Simulation summary

Y₂Pd₄Ga₃Sn [P4̄m2, #115]
functional: r2SCAN meta-GGA
minimum Pd–Ga interatomic distance: 2.44 Å
minimum Pd–Sn interatomic distance: 2.66 Å
minimum Y–Pd interatomic distance: 3.14 Å

C₁₀H₆AgNO₂ [C2/c, #15]
functional: r²SCAN+rVV10
occupation n_4d per Ag atom: 9.9
centre of gravity of the occupied Ag 4d states with respect to the top of the valence band: -2.09 eV
occupation n_2p per C atom: 2.6
centre of gravity of the occupied C 2p states with respect to the top of the valence band: -5.65 eV
occupation n_2p per O atom: 4.7
centre of gravity of the occupied O 2p states with respect to the top of the valence band: -4.03 eV

LaScPd₆ [P4/mmm, #123]
functional: r2SCAN meta-GGA
occupation n_5d per La atom: 2.2
mean energy of the filled lanthanum 5d states measured from the Fermi level: -2.92 eV
occupation n_4f per La atom: 0.3
mean energy of the filled lanthanum 4f states measured from the Fermi level: -2.44 eV
occupation n_3d per Sc atom: 1.6
mean energy of the filled scandium 3d states measured from the Fermi level: -2.64 eV

Ca₃NBr₃ [P2₁/m, #11]
functional: r²SCAN+rVV10
energy offset between the first and second valence bands: 0.00 eV

C₁₀H₆N₄O₄ [P2₁/c, #14]
functional: r²SCAN+rVV10
average C Bader charge: 0.29 e
average H Bader charge: 0.13 e
average O Bader charge: -0.49 e
average N Bader charge: -0.43 e

Mg₃Ir₅B₂ [P4/mbm, #127]
functional: r2SCAN meta-GGA
unscreened Drude plasma energy: 5.42 eV
lowest principal unscreened plasma frequency: 3.84 eV
lowest plasmon frequency: 21.53 eV
−ε1/ε2 at 633 nm: 0.22
total solar absorptance of an opaque surface: 39 %
visible light transmission (VLT) through a 10 nm film: 39 %

MgPd₂In₃ [Cmcm, #63]
functional: r2SCAN meta-GGA
volume-normalized absorption cross section of a small nanosphere in water (400–700 nm): 18 μm²/μm³
volume-normalized absorption cross section of a small nanosphere in water (700–1350 nm): 3.9 μm²/μm³

SrMnRuAs₂ [I4̄m2, #119]
functional: r2SCAN meta-GGA
occupation n_4p per As atom: 4.0
mean energy of the filled arsenic 4p states measured from the Fermi level: -3.85 eV

NaPb2MnF11 [C2/m]
functional: r²SCAN+U
VB1–VB2 splitting in the spin channel of the VBM: 0.07 eV

Ag₅Cu₃HP₄O₁₆ [C2/c, #15]
functional: r2SCAN meta-GGA
conduction-band effective mass: 17.00 m_e

C₂₀H₁₈CdN₈O₁₀ [P1̄, #2]
functional: HSE06 hybrid DFT
computed bandgap: 2.46 eV

Fr₂MnVS₄ [C2/c, #15]
functional: r²SCAN+rVV10
electron density-of-states effective mass: 4.9 m_e
conduction band effective density of states Nc at 300 K: 2.7e+20 cm⁻³
CB1–CB2 separation within the CBM spin channel: 0.11 eV
hole effective mass mh*: 3.7 m_e
density of states effective mass of holes: 7.8 m_e
valence band effective density of states Nv at 300 K: 5.5e+20 cm⁻³

BaAu₂Ga₂ [P4/nmm, #129]
functional: r2SCAN meta-GGA
minimum Au–Ga interatomic distance: 2.65 Å
minimum Ba–Ga interatomic distance: 3.49 Å

scheelite-type TbCrO₄
functional: r²SCAN+U shifted to the HSE06 gap
real part of the refractive index at 589 nm with the electric field perpendicular to c: 2.35
refractive index along the c axis at 589 nm: 2.23

NH₄(HBr)Br [Imm2, #44]
functional: HSE06 hybrid DFT
computed minimum vertical gap between the valence and conduction bands: 5.74 eV
computed Eg^SOC: 5.64 eV

LaAuTeS [R-3m]
functional: r²SCAN+rVV10
DOS(EF) (with SOC): 0.013 per eV per atom